DFT results

Cu4CrSe4 (I-42m) by r2SCAN meta-GGA -> average Bader volume of Cu 14.5 Å3, average Bader volume of Cr 11.4 Å3, average Bader volume of Se 26.4 Å3